Formula	Symmetry	Functional	Result
Zr₁₂AlSn₃	P4/mmm, No. 123	DFT-r2SCAN	zirconium 4d occupation number per atom 3.1; mean energy of the filled zirconium 4d states measured from the Fermi level -1.61 eV; aluminum 3p occupation number per atom 2.4; mean energy of the filled aluminum 3p states measured from the Fermi level -2.32 eV; tin 5s occupation number per atom 1.3; mean energy of the filled tin 5s states measured from the Fermi level -8.25 eV
V₅Zn	Cmmm, No. 65	DFT-r2SCAN	vanadium 3d occupation number per atom 4.0; mean energy of the filled vanadium 3d states measured from the Fermi level -1.60 eV; zinc 3d occupation number per atom 9.9; mean energy of the filled zinc 3d states measured from the Fermi level -7.15 eV
Os₂OF₈	C2/m, No. 12	r2SCAN+rVV10	osmium 5d occupation number per atom 5.1; occupied Os 5d band center relative to the valence band maximum -4.42 eV; oxygen 2p occupation number per atom 4.6; occupied O 2p band center relative to the valence band maximum -5.61 eV; fluorine 2p occupation number per atom 5.5; occupied F 2p band center relative to the valence band maximum -4.31 eV
Ba₂CdSe₃	Pnma, No. 62	r2SCAN+rVV10	barium 5p occupation number per atom 6.0; occupied Ba 5p band center relative to the valence band maximum -12.32 eV; cadmium 4d occupation number per atom 10; occupied Cd 4d band center relative to the valence band maximum -7.96 eV; selenium 4p occupation number per atom 5.3; occupied Se 4p band center relative to the valence band maximum -1.39 eV
LaNi₂GaSb	P4/nmm, No. 129	DFT-r2SCAN	gallium 4s occupation number per atom 1.2; mean energy of the filled gallium 4s states measured from the Fermi level -6.39 eV; gallium 4p occupation number per atom 2.3; mean energy of the filled gallium 4p states measured from the Fermi level -2.72 eV; antimony 5s occupation number per atom 1.5; mean energy of the filled antimony 5s states measured from the Fermi level -10.03 eV
BaSrSiO₄	P2₁2₁2₁, No. 19	DFT-r2SCAN	barium 5p occupation number per atom 5.9; occupied Ba 5p band center relative to the valence band maximum -10.55 eV; silicon 3p occupation number per atom 0.9; occupied Si 3p band center relative to the valence band maximum -3.34 eV; oxygen 2p occupation number per atom 5.3; occupied O 2p band center relative to the valence band maximum -1.80 eV
Sc₄Rh₇Sb₆	Im3̄m, No. 229	DFT-r2SCAN	antimony 5p occupation number per atom 3.5; mean energy of the filled antimony 5p states measured from the Fermi level -4.44 eV
YBiTeO₆	P3̄1c, No. 163	DFT-r2SCAN	tellurium 5s occupation number per atom 0.7; occupied Te 5s band center relative to the valence band maximum -9.71 eV; tellurium 5p occupation number per atom 1.2; occupied Te 5p band center relative to the valence band maximum -5.71 eV; oxygen 2p occupation number per atom 5.0; occupied O 2p band center relative to the valence band maximum -2.77 eV
Ho₃ReB₇	Cmcm, No. 63	DFT-r2SCAN	holmium 5d occupation number per atom 2.1; mean energy of the filled holmium 5d states measured from the Fermi level -3.14 eV; rhenium 5d occupation number per atom 5.7; mean energy of the filled rhenium 5d states measured from the Fermi level -3.01 eV; boron 2p occupation number per atom 2.5; mean energy of the filled boron 2p states measured from the Fermi level -3.78 eV
Yb₅Ni₄Ge₁₀	P4/mbm, No. 127	DFT-r2SCAN	germanium 4s occupation number per atom 1.3; mean energy of the filled germanium 4s states measured from the Fermi level -8.68 eV; germanium 4p occupation number per atom 2.7; mean energy of the filled germanium 4p states measured from the Fermi level -3.15 eV
GeIrSe	P21/c	DFT-r2SCAN	germanium 4s occupation number per atom 1.5; occupied Ge 4s band center relative to the valence band maximum -8.46 eV; germanium 4p occupation number per atom 2.5; occupied Ge 4p band center relative to the valence band maximum -3.45 eV; iridium 5d occupation number per atom 7.9; occupied Ir 5d band center relative to the valence band maximum -2.84 eV
TiNi₂ZnAl₄	I4/mmm, No. 139	DFT-r2SCAN	aluminum 3p occupation number per atom 2.5; mean energy of the filled aluminum 3p states measured from the Fermi level -3.98 eV
C₁₇H₁₁BCl₂F₂N₂O₂	P1̄, No. 2	r2SCAN+rVV10	oxygen 2p occupation number per atom 4.4; occupied O 2p band center relative to the valence band maximum -4.20 eV; nitrogen 2p occupation number per atom 3.6; occupied N 2p band center relative to the valence band maximum -5.83 eV; chlorine 3p occupation number per atom 5.0; occupied Cl 3p band center relative to the valence band maximum -3.80 eV
K₆Na₁₅Tl₁₈H	Pm3̄, No. 200	DFT-r2SCAN	potassium 3p occupation number per atom 6.0; occupied K 3p band center relative to the valence band maximum -15.60 eV; thallium 6s occupation number per atom 1.6; occupied Tl 6s band center relative to the valence band maximum -5.98 eV; thallium 6p occupation number per atom 2.2; occupied Tl 6p band center relative to the valence band maximum -1.60 eV
Yb(O₂)F₂	C2/m, No. 12	r2SCAN+rVV10	ytterbium 5d occupation number per atom 0.9; occupied Yb 5d band center relative to the valence band maximum -5.76 eV; ytterbium 4f occupation number per atom 13.2; occupied Yb 4f band center relative to the valence band maximum -1.53 eV; oxygen 2p occupation number per atom 4.0; occupied O 2p band center relative to the valence band maximum -4.84 eV
sanguite (potassium copper trichloride)	-	r2SCAN+U	potassium 3p occupation number per atom 6.0; occupied K 3p band center relative to the valence band maximum -11.59 eV; copper 3d occupation number per atom 9.3; occupied Cu 3d band center relative to the valence band maximum -3.25 eV; chlorine 3p occupation number per atom 5.6; occupied Cl 3p band center relative to the valence band maximum -1.67 eV